Relaxed structures from a DFT study of these cases:
- an O vacancy with added H near the interface of amorphous La2O3 on amorphous SiO2
- an O vacancy near the interface of amorphous La2O3 on amorphous SiO2

They can include metastable forms and reference structures, such as a clean host or a free molecule. Learned potentials proposed many of the starting structures, and made any amorphous part.

A periodic cell (HLa36O123Si35, charge -1), relaxed in HSE06:
195
Lattice="11 0 0 0 11 0 0 0 26.0342" pbc="T T T"
Si 1.354 3.883 0.093
La 4.862 10.463 0.083
O 5.672 8.121 0.256
O 0.966 8.19 0.332
La 1.298 0.868 0.494
O 7.378 10.814 0.557
O 9.941 0.411 0.836
La 8.711 3.022 0.82
O 0.103 3.234 0.881
O 2.711 3.326 0.86
La 10.319 6.481 0.984
O 2.991 10.49 1.099
La 2.803 7.035 1.442
O 6.108 3.299 1.539
O 8.805 4.953 2.256
La 7.195 9 2.444
O 5.366 10.604 2.41
O 9.437 8.236 2.561
O 0.893 6.217 2.654
La 6.459 5.34 2.796
O 1.243 0.874 2.926
O 8.576 2.033 2.853
O 4.087 5.68 2.928
La 10.029 0.019 3.305
La 6.332 1.556 3.413
La 2.707 3.8 3.369
O 2.923 8.334 3.361
La 3.13 10.633 3.487
O 6.372 7.486 3.984
O 4.033 2.152 4.058
La 9.533 3.859 4.342
La 0.017 7.513 4.34
O 7.859 10.246 4.323
O 6.912 4.081 4.533
O 0.956 3.602 4.875
O 0.275 9.777 4.897
La 3.976 7.116 4.971
O 10.057 1.592 5.053
O 3.552 4.857 5.587
O 6.367 1.485 5.709
O 10.014 5.728 5.673
La 1.19 1.448 5.802
La 7.367 8.548 5.995
O 2.922 10.683 6
O 1.762 7.306 6.06
La 5.342 3.497 6.201
La 8.432 0.992 6.508
La 1.425 5.061 6.755
O 5.206 8.172 6.811
La 1.203 9.374 7.092
O 9.133 8.073 7.381
O 8.722 3.127 7.492
O 7.29 10.249 7.634
O 10.569 0.123 7.703
O 1.477 2.721 7.709
La 4.768 10.465 7.683
La 8.869 5.765 7.939
O 6.259 4.969 8.06
O 4.987 2 8.234
O 10.94 5.173 8.6
O 2.76 9.837 8.666
O 2.902 5.294 8.843
La 10.512 2.769 9.118
La 4.81 6.734 9.061
La 9.108 9.774 9.077
La 7.002 2.967 9.206
La 3.152 2.862 9.36
O 5.157 9.081 9.792
O 8.78 1.339 9.895
O 8.625 4.371 10.114
H 0.388 8.886 10.36
La 1.194 5.888 10.488
O 1.135 3.565 10.714
O 2.699 1.158 10.929
La 2.949 9.772 10.886
O 5.983 6.481 11.135
O 3.115 7.21 11.097
O 8.506 9.98 11.438
O 6.506 2.417 11.511
O 4.133 3.777 11.508
La 6.489 8.761 11.597
La 8.079 5.424 11.983
La 8.536 1.213 12.135
Si 5.38 3.174 12.378
O 4.973 10.499 12.394
La 2.03 2.521 12.565
La 10.153 8.738 12.611
O 10.716 6.285 12.684
La 4.266 6.077 12.764
O 0.005 1.449 12.961
O 1.496 9.608 13.011
O 8.857 3.437 13.21
O 5.983 4.433 13.171
O 1.945 4.997 13.203
O 4.63 2.054 13.349
O 8.197 7.63 13.418
Si 4.762 0.447 13.65
Si 0.599 5.608 13.857
O 5.69 7.706 13.86
O 9.477 10.689 13.978
O 3.298 0.168 14.316
Si 10.579 0.777 14.382
Si 2.018 10.159 14.418
Si 7.108 7.752 14.614
O 6.043 0.332 14.665
Si 9.457 3.51 14.688
O 10.761 4.497 14.706
O 0.998 6.787 14.956
O 0.867 0.083 15.136
O 9.938 2.042 15.237
O 2.521 8.897 15.325
O 3.57 6.367 15.445
O 7.307 9.137 15.453
O 8.297 4.093 15.694
O 7.399 6.586 15.715
Si 2.265 7.37 15.746
Si 6.677 10.53 15.919
O 5.667 4.745 16.229
Si 7.266 5.132 16.372
Si 4.265 5.425 16.621
O 7.795 0.421 16.688
O 5.454 10.266 16.95
O 3.136 4.32 16.987
O 2.124 7.372 17.362
O 1.002 2.882 17.745
O 4.501 6.418 17.879
Si 8.299 1.168 18.019
O 7.642 5.172 17.968
O 9.908 1.349 18.1
O 7.59 2.61 18.203
Si 2.405 3.535 18.193
Si 3.354 7.438 18.422
Si 5.205 9.89 18.485
O 3.433 2.374 18.635
O 3.94 8.912 18.583
Si 10.775 2.551 18.754
O 9.797 3.837 18.913
Si 8.177 3.958 18.893
O 6.543 9.171 19.094
O 4.854 0.234 19.314
O 7.889 0.36 19.344
O 1.984 4.52 19.418
Si 3.786 1.323 19.807
O 2.853 6.935 19.844
Si 7.631 9.942 20.022
O 0.373 2.167 20.219
O 9.071 9.229 20.246
O 2.448 0.559 20.292
O 7.68 4.084 20.426
Si 2.513 5.536 20.554
O 4.417 2.2 21.014
Si 1.119 1.025 21.103
O 3.854 4.848 21.117
O 0.334 8.213 21.217
O 0.077 10.808 21.192
Si 10.274 9.424 21.337
O 6.872 10.191 21.415
O 1.49 5.943 21.75
Si 4.419 3.557 21.884
Si 7.483 3.835 22.005
O 2.865 8.109 22.233
Si 1.347 7.496 22.262
O 5.904 3.898 22.358
O 1.648 1.577 22.529
O 8.015 2.376 22.498
O 9.556 9.432 22.768
O 8.182 5.002 22.85
Si 6.315 10.116 22.894
O 4.763 9.704 23.046
O 3.534 3.337 23.218
Si 3.873 8.401 23.443
O 6.378 0.568 23.597
O 7.172 9.04 23.732
Si 2.47 2.206 23.788
O 4.89 7.214 23.816
O 0.845 7.783 23.762
Si 7.554 1.672 23.9
Si 8.752 8.721 23.947
O 8.997 7.149 23.994
Si 8.315 5.704 24.303
O 8.795 0.87 24.58
O 1.38 3.018 24.683
O 3.368 1.335 24.801
O 3.049 8.731 24.808
O 0.945 10.349 24.763
O 6.98 2.731 24.935
O 6.863 6.005 24.989
Si 1.345 8.842 24.959
Si 5.506 6.851 25.3
O 9.197 4.953 25.372
O 9.17 9.321 25.379
La 4.854 3.506 25.76
Si 8.817 10.842 25.886
O 1.352 5.459 26.009
O 4.538 5.784 26.016

A periodic cell (HLa36O123Si35, net moment 1 μB), relaxed in HSE06:
195
Lattice="11 0 0 0 11 0 0 0 26.0342" pbc="T T T"
La 4.89 10.467 0.045
Si 1.348 3.88 0.088
O 5.672 8.126 0.262
O 0.941 8.19 0.305
La 1.315 0.85 0.468
O 7.391 10.819 0.556
O 9.946 0.433 0.839
La 8.72 3.006 0.827
O 2.719 3.344 0.848
O 0.108 3.234 0.9
La 10.318 6.472 0.948
O 3.011 10.435 1.069
La 2.789 7.084 1.393
O 6.049 3.34 1.568
O 8.816 4.955 2.246
O 5.374 10.643 2.41
La 7.237 9.053 2.464
O 0.917 6.184 2.601
O 9.47 8.258 2.574
La 6.475 5.399 2.776
O 1.259 0.826 2.909
O 8.547 2.04 2.9
O 4.112 5.784 2.921
La 10.052 0.038 3.302
La 2.745 3.929 3.305
La 6.283 1.634 3.405
O 2.739 8.327 3.391
La 3.163 10.601 3.43
O 6.358 7.545 3.985
O 3.891 2.185 4.136
La 9.587 3.909 4.299
La 0.141 7.555 4.282
O 7.897 10.266 4.363
O 6.882 4.14 4.525
O 1 3.737 4.806
O 10.196 1.654 5.031
La 3.971 7.178 4.97
O 0.226 9.79 4.955
La 1.39 1.571 5.593
O 3.576 4.956 5.599
O 6.358 1.539 5.689
O 10.002 5.771 5.683
La 7.357 8.513 6.015
O 2.986 10.665 5.952
O 1.764 7.369 6.132
La 5.349 3.56 6.215
La 8.46 0.977 6.372
La 1.447 5.105 6.771
O 5.214 8.179 6.826
La 1.246 9.491 7.091
O 8.741 3.074 7.498
O 1.522 2.676 7.629
O 7.294 10.322 7.577
La 4.804 10.524 7.628
O 8.82 7.944 7.668
O 10.437 0.071 7.822
La 8.85 5.64 7.897
O 6.297 4.965 8.046
O 5.015 1.995 8.235
O 10.963 5.119 8.622
O 2.8 10.043 8.691
O 2.938 5.224 8.847
La 10.549 2.648 9.04
La 4.825 6.716 9.061
La 9.01 9.816 9.105
La 7.026 2.913 9.22
La 3.155 2.769 9.351
O 5.215 9.065 9.801
O 8.787 1.349 9.971
O 8.579 4.429 10.095
La 1.274 5.767 10.48
O 1.146 3.453 10.681
H 8.867 7.482 10.764
La 3.049 9.785 10.883
O 2.762 1.124 10.991
O 6.058 6.498 11.109
O 3.176 7.17 11.055
O 6.516 2.407 11.516
O 4.134 3.769 11.495
O 8.526 9.963 11.49
La 6.506 8.747 11.647
La 8.09 5.396 12.019
La 8.538 1.212 12.199
Si 5.38 3.167 12.367
O 5.029 10.497 12.397
La 2.034 2.487 12.585
O 10.68 6.264 12.649
La 10.118 8.723 12.708
La 4.279 6.062 12.759
O 0.002 1.433 12.99
O 1.472 9.593 12.986
O 5.989 4.432 13.149
O 1.924 4.997 13.127
O 8.85 3.421 13.24
O 4.638 2.054 13.348
O 8.192 7.615 13.48
Si 4.779 0.448 13.648
Si 0.587 5.6 13.815
O 5.683 7.697 13.857
O 9.495 10.665 14.034
O 3.299 0.149 14.266
Si 10.596 0.766 14.42
Si 2.025 10.134 14.389
O 6.045 0.342 14.678
Si 9.467 3.505 14.713
O 10.777 4.484 14.685
Si 7.08 7.744 14.657
O 1 6.789 14.894
O 0.894 0.059 15.14
O 9.951 2.037 15.261
O 2.552 8.865 15.271
O 3.559 6.316 15.414
O 7.273 9.138 15.471
O 8.313 4.111 15.709
Si 2.271 7.345 15.709
O 7.351 6.584 15.758
Si 6.659 10.538 15.944
O 5.659 4.707 16.226
Si 7.251 5.118 16.396
Si 4.254 5.388 16.611
O 7.786 0.418 16.706
O 3.123 4.289 16.981
O 5.427 10.286 16.961
O 2.118 7.359 17.32
O 0.98 2.869 17.751
O 4.486 6.402 17.851
Si 8.283 1.16 18.045
O 7.621 5.16 17.988
O 9.891 1.34 18.12
O 7.573 2.602 18.222
Si 2.393 3.507 18.193
Si 3.34 7.423 18.395
Si 5.186 9.88 18.493
O 3.415 2.339 18.629
O 3.925 8.895 18.564
Si 10.759 2.543 18.77
O 9.78 3.829 18.93
Si 8.161 3.949 18.914
O 6.53 9.159 19.084
O 4.835 0.21 19.343
O 7.865 0.351 19.365
O 1.985 4.493 19.419
Si 3.764 1.305 19.817
O 2.832 6.919 19.814
Si 7.618 9.919 20.021
O 0.361 2.161 20.232
O 9.063 9.214 20.236
O 2.427 0.542 20.303
O 7.658 4.085 20.443
Si 2.51 5.524 20.542
O 4.39 2.196 21.017
Si 1.099 1.012 21.112
O 3.859 4.851 21.113
O 0.344 8.213 21.192
O 0.049 10.804 21.209
Si 10.265 9.406 21.328
O 6.862 10.142 21.42
O 1.489 5.936 21.738
Si 4.401 3.554 21.884
Si 7.463 3.84 22.02
Si 1.351 7.492 22.237
O 2.876 8.096 22.222
O 5.884 3.876 22.384
O 1.635 1.562 22.538
O 8.016 2.392 22.52
O 9.547 9.376 22.76
O 8.145 5.023 22.862
Si 6.318 10.101 22.902
O 4.763 9.702 23.078
O 3.506 3.344 23.216
Si 3.875 8.385 23.438
O 6.39 0.56 23.593
O 0.837 7.784 23.735
Si 2.46 2.199 23.786
O 4.906 7.21 23.814
O 7.172 9.038 23.762
Si 7.557 1.669 23.908
Si 8.751 8.708 23.966
O 8.982 7.135 24.079
Si 8.292 5.685 24.328
O 8.808 0.875 24.58
O 1.363 2.99 24.695
O 0.954 10.349 24.746
O 3.371 1.336 24.801
O 3.039 8.698 24.802
Si 1.337 8.835 24.93
O 6.976 2.704 24.968
O 6.84 5.968 25.032
Si 5.497 6.853 25.309
O 9.18 4.909 25.377
O 9.193 9.334 25.381
La 4.854 3.535 25.727
Si 8.831 10.85 25.882
O 1.339 5.455 25.979
O 4.502 5.805 26.016

A periodic cell (La36O124Si35), relaxed in r2SCAN:
195
Lattice="11 0 0 0 11 0 0 0 26.0342" pbc="T T T"
Si 1.271 3.928 0.065
O 4.563 5.789 0.093
La 4.762 10.492 0.054
O 5.66 8.153 0.235
O 0.818 8.205 0.336
La 1.227 0.913 0.463
O 7.295 10.908 0.542
O 9.852 0.494 0.806
La 8.601 3.032 0.778
O 10.998 3.315 0.852
O 2.616 3.379 0.865
La 10.219 6.464 0.982
O 2.881 10.477 1.097
La 2.692 7.035 1.387
O 5.95 3.22 1.53
O 8.621 4.979 2.254
La 7.164 9.021 2.33
O 5.267 10.572 2.401
O 0.766 6.137 2.636
O 9.473 8.37 2.601
La 6.217 5.308 2.727
O 1.165 1.018 2.907
O 8.477 2.105 2.874
O 3.908 5.708 2.931
La 9.954 0.06 3.243
O 2.535 8.307 3.335
La 2.525 3.851 3.388
La 6.228 1.488 3.456
La 2.992 10.599 3.487
O 6.256 7.5 3.829
O 3.846 2.172 4.235
O 7.84 10.27 4.233
La 9.259 3.875 4.32
La 0.168 7.692 4.267
O 6.781 3.987 4.5
O 0.702 3.806 4.935
O 0.45 10.005 4.912
O 9.941 1.672 4.989
La 3.918 7.304 5.001
O 3.543 4.941 5.596
La 1.023 1.548 5.723
O 6.258 1.294 5.778
La 7.522 8.232 5.766
O 3.498 9.867 5.789
O 9.287 6.692 5.896
O 1.719 7.367 6.132
La 5.227 3.436 6.204
La 8.425 0.868 6.503
O 5.455 7.843 6.816
La 1.527 5.09 6.862
La 1.474 9.525 7.133
O 8.726 3.092 7.48
O 7.755 9.894 7.467
La 5.057 10.383 7.477
O 10.671 0.351 7.595
O 1.489 2.728 7.625
O 6.334 4.871 8.072
O 5.11 1.933 8.224
La 8.707 5.803 8.198
O 2.969 10.815 8.462
O 10.916 5.174 8.613
O 2.957 5.191 8.764
La 4.859 6.55 8.945
La 10.49 2.705 9.059
La 7.002 2.88 9.21
La 9.537 9.777 9.224
La 3.094 2.259 9.3
O 0.783 8.909 9.395
O 8.337 7.701 9.521
O 5.018 9.004 9.614
O 8.748 1.169 9.917
O 8.668 4.354 10.156
La 1.339 5.688 10.441
O 1.204 3.333 10.64
La 2.779 9.612 10.55
O 3.138 7.123 10.979
O 2.75 0.903 11.143
O 6.058 6.361 11.09
La 6.737 8.618 11.184
O 6.642 2.664 11.544
O 4.093 3.669 11.465
O 8.943 9.78 11.537
La 7.986 5.181 12.103
La 8.418 1.032 12.186
O 6.072 10.799 12.246
Si 5.354 3.187 12.37
La 2.05 2.428 12.587
O 10.695 6.243 12.565
La 4.26 6.129 12.722
O 10.885 1.369 12.802
O 1.573 9.446 12.851
La 10.247 8.664 13.029
O 1.926 4.96 13.111
O 4.738 1.95 13.285
O 8.828 3.255 13.277
O 5.861 4.443 13.254
O 8.16 7.516 13.303
Si 5.207 0.385 13.457
O 5.648 7.774 13.734
Si 0.588 5.592 13.754
O 3.808 10.613 13.768
Si 2.311 10.094 14.119
Si 10.822 0.799 14.321
O 9.857 10.528 14.346
Si 7.058 7.723 14.492
O 10.721 4.543 14.644
O 1.417 0.383 14.688
O 6.231 0.421 14.738
Si 9.507 3.444 14.712
O 0.996 6.837 14.8
O 10.205 2.047 15.231
O 2.521 8.92 15.241
O 7.361 9.09 15.345
O 3.552 6.355 15.375
O 7.325 6.511 15.57
O 8.318 4.031 15.695
Si 2.264 7.387 15.654
Si 6.753 10.465 15.928
O 5.63 4.692 16.204
Si 7.235 5.084 16.309
Si 4.23 5.399 16.567
O 7.854 0.274 16.802
O 3.071 4.315 16.916
O 5.462 10.166 16.866
O 2.09 7.384 17.268
O 0.954 2.868 17.713
O 4.447 6.4 17.828
O 7.607 5.163 17.906
Si 8.282 1.132 18.092
Si 2.349 3.551 18.148
O 9.891 1.319 18.159
O 7.569 2.586 18.164
Si 3.304 7.436 18.36
Si 5.171 9.88 18.419
O 3.902 8.907 18.527
O 3.388 2.415 18.626
Si 10.747 2.558 18.756
Si 8.134 3.954 18.848
O 9.757 3.84 18.889
O 6.516 9.198 19.055
O 4.804 0.253 19.204
O 1.9 4.565 19.342
O 7.833 0.412 19.461
Si 3.748 1.328 19.765
O 2.789 6.957 19.791
Si 7.55 9.954 20.052
O 0.369 2.208 20.221
O 2.414 0.556 20.263
O 8.988 9.237 20.288
O 7.615 4.101 20.376
Si 2.441 5.553 20.5
O 4.393 2.179 20.991
Si 1.084 1.028 21.079
O 3.772 4.829 21.054
O 0.272 8.236 21.217
O 0.016 10.831 21.171
Si 10.212 9.448 21.351
O 6.715 10.133 21.416
O 1.43 5.954 21.712
Si 4.361 3.558 21.837
Si 7.417 3.863 21.958
O 5.837 3.938 22.323
Si 1.278 7.498 22.254
O 2.805 8.106 22.254
O 1.605 1.558 22.52
O 7.938 2.395 22.451
O 8.127 5.029 22.808
O 9.512 9.463 22.799
Si 6.224 10.108 22.919
O 3.479 3.339 23.184
O 4.678 9.696 23.163
Si 3.786 8.372 23.493
O 6.3 0.583 23.578
O 7.11 9.043 23.746
Si 2.409 2.22 23.764
O 0.76 7.775 23.757
Si 7.478 1.696 23.853
O 4.794 7.17 23.857
O 8.951 7.164 24.024
Si 8.694 8.737 23.963
Si 8.268 5.705 24.273
O 8.725 0.894 24.533
O 1.321 3.04 24.664
O 0.868 10.356 24.749
O 3.3 1.355 24.803
O 6.909 2.762 24.892
O 2.946 8.683 24.86
O 6.82 5.996 24.976
Si 1.235 8.838 24.961
O 9.147 4.926 25.333
Si 5.478 6.85 25.323
O 9.078 9.353 25.408
La 4.761 3.495 25.704
O 1.287 5.507 25.945
Si 8.735 10.896 25.856
